Computed values

r²SCAN run on Ag31Cu(SO4)8Te8 (R3) finished: density = 6.52 g/cm³, energy above competing phases = 6 meV/atom, cohesive energy = 3.57 eV/atom
r2SCAN+rVV10 run on Zr5Bi3 (P6_3/mcm) finished: energy of formation = -0.4 eV per atom
r²SCAN run on TlGa9(OH)10F20 (P-1), (001) surface finished: surface energy = 0.7 J/m²
GGA-PBEsol run on Pr6Y17Mg4Pt7 (P6_3mc) finished: shear modulus = 21 GPa, Young's modulus = 56 GPa
r²SCAN run on Ba7MgIr8F48 (P-1) (remark: the magnetic order is undecided) finished: largest atomic moment = 0.51 μB, magnetisation = 0.10 T, lead of parallel spins over the best other order = 0.0 meV per magnetic atom
r²SCAN run on Gd2Mn2O7 (Fd-3m) finished: energy of formation = -2.9 eV per atom
r²SCAN run on titanium(IV) oxide (Pbca), (100) slab finished: surface energy = 1.2 J/m² [experiment: TiO2 (rutile, P42/mnm): mean surface energy 2.2 J/m² (anhydrous surface)]
an optimally tuned hybrid (PBE-based) run on PbBe4TiO7 (P6_3mc) finished: tuned share of exact exchange at short range = 25.8 %, spread of the Wannier function that it's tuned on = 1.29 Å²
r²SCAN run on W9Tc11Zn3Si37 (P4mm), H_i center finished: binding energy of one added H atom = -1.03 eV, volume that one added H atom takes up = 3.5 Å³, change of the cell's net moment with one H atom added = 0.00 μB
r²SCAN run on WSiO5 (P4/n), (001) surface finished: surface energy = 0.3 J/m²
r²SCAN run on TaIr2 (Pnma), non-spin-polarized finished: volume = 15 Å³ per atom
an estimate of Ce³⁺'s light (r2SCAN+U ΔSCF and a learned potential's force constants) run on BaCaSiO4 (Pnma) (remark: in a strongly distorted host) finished: estimated Stokes shift of Ce³⁺ = 0.36 eV, estimated width of each of Ce³⁺'s two emission bands at 300 K = 237 meV